First-principles data

Calculations on crystalline Nb on amorphous HfO2 with 4.5 O/nm² between them with r2SCAN meta-GGA (remark: a learned potential made the glass; this method failed its lab check) yield an effective work function of 3.972 eV.

With r2SCAN meta-GGA, we obtain for AlIn on an a-ZrO2 substrate (remark: a learned potential made the glass; this method failed a lab check: effective work function on HfO₂) an effective work function of 3.670 eV.

Calculations on AlTa on amorphous Al2O3 with r2SCAN meta-GGA (remark: a learned potential made the glass; this method failed a lab check: effective work function on HfO₂) yield an effective work function of 3.774 eV.

With r2SCAN meta-GGA, we obtain for HfLu on an a-ZrO2 substrate (remark: a learned potential made the glass; this method failed a lab check: effective work function on HfO₂) an effective work function of 3.608 eV.

With r2SCAN meta-GGA, we obtain for crystalline NbZrC2 on an a-HfSiO4 substrate, interfacial oxygen 4.5 nm⁻² (remark: a learned potential made the glass; this method failed its lab check) an effective work function of 4.000 eV.

Calculations on crystalline Mo3AlN4 on amorphous HfO2 with 7 O/nm² between them with r2SCAN meta-GGA (remark: a learned potential made the glass; this method failed its lab check) yield an effective work function of 4.051 eV.

With r2SCAN meta-GGA, we obtain for crystalline Ti3Al on an a-Al2O3 substrate, interfacial oxygen 4.5 nm⁻² (remark: a learned potential made the glass; this method failed its lab check) an effective work function of 3.734 eV.

With r2SCAN meta-GGA, we obtain for Ir3In on an a-ZrO2 substrate (remark: a learned potential made the glass; this method failed a lab check: effective work function on HfO₂) an effective work function of 4.269 eV.

With r2SCAN meta-GGA, we obtain for largely disordered IrLa on amorphous Al2O3 with 2 O/nm² between them (remark: a learned potential made the glass; this method failed its lab check) an effective work function of 3.362 eV.

With r2SCAN meta-GGA, we obtain for Ru3Ir on an a-ZrO2 substrate (remark: a learned potential made the glass; this method failed a lab check: effective work function on HfO₂) an effective work function of 4.592 eV.

With r2SCAN meta-GGA, we obtain for AlTc on amorphous HfO2 (remark: a learned potential made the glass; this method failed a lab check: effective work function on HfO₂) an effective work function of 3.719 eV.

With r2SCAN meta-GGA, we obtain for BiMg on an a-HfO2 substrate (remark: a learned potential made the glass; this method failed a lab check: effective work function on HfO₂) an effective work function of 3.404 eV.

Calculations on largely disordered Hf3Pt on an a-ZrO2 substrate, interfacial oxygen 2 nm⁻² with r2SCAN meta-GGA (remark: a learned potential made the glass; this method failed its lab check) yield an effective work function of 3.734 eV.

With r2SCAN meta-GGA, we obtain for Mo3Ca on amorphous Al2O3 (remark: a learned potential made the glass; this method failed a lab check: effective work function on HfO₂) an effective work function of 3.323 eV.

Calculations on Cr3Y on amorphous SiO2 with r2SCAN meta-GGA (remark: a learned potential made the glass) yield an effective work function of 3.295 eV, a work function of the parted electrode of 2.859 eV and a unrelaxed work of separation of 2.956 J/m².

With r2SCAN meta-GGA, we obtain for Hf on an a-SiO2 substrate (remark: a learned potential made the glass) an effective work function of 3.705 eV, a work function of the parted electrode of 3.478 eV and a unrelaxed work of separation of 3.085 J/m².

With r2SCAN meta-GGA, we obtain for largely disordered CdRe on amorphous HfO2 with 2 O/nm² between them (remark: a learned potential made the glass; this method failed its lab check) an effective work function of 4.282 eV.

Calculations on PtTa on amorphous ZrO2 with r2SCAN meta-GGA (remark: a learned potential made the glass; this method failed a lab check: effective work function on HfO₂) yield an effective work function of 4.165 eV.

Calculations on largely disordered Al3Y on an a-HfO2 substrate, interfacial oxygen 7 nm⁻² with r2SCAN meta-GGA (remark: a learned potential made the glass; this method failed its lab check) yield an effective work function of 3.351 eV.

Calculations on crystalline TaC on an a-Al2O3 substrate, interfacial oxygen 4.5 nm⁻² with r2SCAN meta-GGA (remark: a learned potential made the glass; this method failed its lab check) yield an effective work function of 6.120 eV.

With r2SCAN meta-GGA, we obtain for AgMg on an a-HfO2 substrate (remark: a learned potential made the glass; this method failed a lab check: effective work function on HfO₂) an effective work function of 3.423 eV.

Calculations on AuTi on an a-HfSiO4 substrate with r2SCAN meta-GGA (remark: a learned potential made the glass; this method failed a lab check: effective work function on HfO₂) yield an effective work function of 4.112 eV.

Calculations on crystalline TiZrC2 on an a-HfSiO4 substrate, interfacial oxygen 4.5 nm⁻² with r2SCAN meta-GGA (remark: a learned potential made the glass; this method failed its lab check) yield an effective work function of 3.963 eV.

Calculations on largely disordered IrMg on an a-Al2O3 substrate, interfacial oxygen 4.5 nm⁻² with r2SCAN meta-GGA (remark: a learned potential made the glass; this method failed its lab check) yield an effective work function of 4.042 eV.